Simulation summary

r2SCAN+U run on Ca5V3O13 (space group P-3) finished: bulk modulus B0 = 61 GPa